At the DFT (r2SCAN) level, FePd₆Y (No. 123) shows a λ_dip (reflectance) of 610 nm and a reflectance at the dip of 49 %.
At the DFT (r2SCAN) level, Al₄HfNb₂ (No. 139) shows a first-neighbor distance r(Al–Al) of 2.62 Å, a first-neighbor distance r(Nb–Nb) of 2.71 Å and a minimum hafnium–aluminum bond distance d_min of 2.89 Å.
At the DFT (r2SCAN) level, Ag₅O₆Se (No. 12) shows an unscreened Drude plasma frequency ħω_p of 1.74 eV, an unscreened plasma energy (minimum over polarisation directions) of 0.57 eV, an energy of the lowest plasmon mode of 11.21 eV, a solar absorptance of an opaque sample of 75 %, a visible transmittance T_vis at a film thickness of 10 nm of 71 % and a bandwidth of hyperbolic dispersion of 0.32 eV.
According to DFT (r2SCAN), B₂K₂O₆Zr (No. 166) has a mean Bader atomic volume of potassium of 17.6 Å3, a mean Bader atomic volume of zirconium of 10.0 Å3, a mean Bader atomic volume of boron of 1.6 Å3 and a mean Bader atomic volume of oxygen of 15.5 Å3.